amorphous SiO₂ with 4.1×10¹⁴ OH/cm², reaction O-H* + Ru(chd)(CO)3 → O-Ru(CO)3(chd·H)* (Ru(chd)(CO)3 = tricarbonyl(1,3-cyclohexadiene)ruthenium) at a full inhibitor layer of butylphosphonic acid (bound by BuPO3H2 + OH* → PC4H10O3* + H2O; 3.4 per nm²), less one molecule per cell,, supercell area 1.45 nm², p_gas = 10 Pa; transition-state theory on rev-vdW-DF2//r2SCAN+rVV10 (remark: not checked against measurements; one patch of a glass that a learned potential made; the slab has a lower form; with estimated vibrations); log10 of the rate constant of the reaction from the adsorbed state in s⁻¹ (250 °C) -13.0
amorphous Si3N4 with 4.3 NH2 and 4.3 NH per nm², reaction [C2H3O2]* + RuCpEt(CO)2 → [C2H3O2]Ru(C5H5)Et(CO)* + CO (RuCpEt(CO)2 = dicarbonyl(cyclopentadienyl)(ethyl)ruthenium) at a full inhibitor layer of acetic acid (bound by AcOH + NH2* → C2H3O2* + NH3; 4.3 per nm²), 1.16 nm² cell, gas at 10 Pa; transition-state theory on ωB97M-V//r2SCAN+rVV10 (remark: not checked against measurements; from a constrained structure, not a true saddle; its edge-sharing tetrahedra may be unusually reactive; one patch of a glass that a learned potential made; the slab has a lower form; with estimated vibrations); log10 of the rate constant of the reaction from the adsorbed state in s⁻¹ (250 °C) -11.2
bare Ru(0001) surface, reaction [C5H6O2]H* + Ru(EtCp)(dmpd) → [C5H6O2]Ru(EtCp)* + Hdmpd (Ru(EtCp)(dmpd) = (2,4-dimethylpentadienyl)(ethylcyclopentadienyl)ruthenium) at a full inhibitor layer of acetylacetone (enol) (bound by Hacac → C5H7O2* + ½ H2; 2.5 per nm²), supercell area 1.57 nm², p_gas = 10 Pa; transition-state theory on optB88-vdW//r2SCAN+rVV10 (remark: not checked against measurements; from a constrained structure, not a true saddle; the top may be a constrained point on the way into the layer; with estimated vibrations); log10 of the rate constant of the reaction from the adsorbed state in s⁻¹ (250 °C) -4.6
amorphous Al₂O₃ with 7.2×10¹⁴ OH/cm², reaction [C2H2N3]* + Mo(CO)6 → [C2H2N3]Mo(CO)5* + CO at a full inhibitor layer of 1,2,4-triazole (bound by triazole + OH* → C2H2N3* + H2O; 2.7 per nm²), less one molecule per cell,, supercell area 1.11 nm², p_gas = 10 Pa; transition-state theory on optB88-vdW//r2SCAN+rVV10 (remark: not checked against measurements; an unconfirmed saddle; one patch of a glass that a learned potential made; the slab has a lower form; with estimated vibrations); log10 of the rate constant of the reaction from the adsorbed state in s⁻¹ (250 °C) -0.6